Calculated properties

[mBJ] calcite-type ZnCO3, +3% biaxial strain in the (10-10) plane, other dimensions held: electron band mass = 0.80 mₑ